DFT results

crystal, method, c lattice constant [Å], mass density [g/cm3], average nearest-neighbour interatomic distance [Å], shortest bond length from C to its first coordination sphere [Å], distance from carbon to the furthest atom in its first coordination sphere [Å], experiment
tetragonal CHN, HSE06+D3, 4.251, 1.079, 1.105, 1.083, 1.149, "c = 4.34 Å (tetragonal, 193 K)"